We ran r2SCAN+U on UNpCl8 (I-4) and found that its net spin moment is 0.50 Bohr magnetons per atom.
When Sr₂CaTeO₆ (No. 225) is calculated with r2SCAN meta-GGA, the net spin moment is 0.00 Bohr magnetons per atom.
We ran r2SCAN meta-GGA on PbCu(OH)₄·H₂O (No. 1) and found that its net spin moment is 0.00 Bohr magnetons per atom.
We ran optB86b-vdW on Rb₂PdS₃ (No. 15) and found that its net spin moment is 0.00 Bohr magnetons per atom.
When In(OH)₃ (No. 161) is calculated with r2SCAN+rVV10, the net spin moment is 0.00 Bohr magnetons per atom.
We ran r2SCAN+D4 on NbTeSe (No. 12) and found that its net spin moment is 0.00 Bohr magnetons per atom.
When Cs4CuAlTe4 (I222) is calculated with r2SCAN meta-GGA, the net spin moment is 0.00 Bohr magnetons per atom.
When VReBr₆ (No. 84) is calculated with r2SCAN+U+rVV10, the net spin moment is 0.00 Bohr magnetons per atom.
We ran r2SCAN+rVV10 on GdZnI5 (Cc) (remark: the magnetic order is undecided) and found that its net spin moment is 1.00 Bohr magnetons per atom.
We ran r2SCAN meta-GGA on KFeS₂ (No. 122) and found that its net spin moment is 0.00 Bohr magnetons per atom.
When double perovskite NaLa₂RuO₆ is calculated with DFT (PBE), the net spin moment is 0.00 Bohr magnetons per atom.
We ran r2SCAN meta-GGA on MgPd₄As₂ (No. 136) and found that its net spin moment is 0.00 Bohr magnetons per atom.
When Tl₂BaSnS₄ (No. 18) is calculated with r2SCAN+rVV10, the net spin moment is 0.00 Bohr magnetons per atom.
When Li₅Mn₄O₁₀ (No. 5) is calculated with r2SCAN+U (remark: the magnetic order is undecided), the net spin moment is 0.68 Bohr magnetons per atom.
We ran r2SCAN meta-GGA on GdCl3 (P63/m) and found that its net spin moment is 1.75 Bohr magnetons per atom. In the lab, GdCl3 (P63/m) shows a saturation moment per atom of 1.75 μB.
When Ba3Am2O5Te (Pmmm) is calculated with r2SCAN meta-GGA, the net spin moment is 0.00 Bohr magnetons per atom.